Simulation summary

monoclinic hafnium oxide, argon interstitial (Ar_i)
functional: DD-RSH-CAM
remark: the carriers may be the host's own; a lower state may be missing; a charge may not be stable; a further charge may be stable; this method missed its lab check
lowest stable charge: -1 e

ScAl7N8 (Cm), P on Al's site, an ordered alloy, on the 2a site with 4 N neighbours at a mean 1.91 Å
functional: HSE06
remark: a charge may not be stable
lowest stable charge: -4 e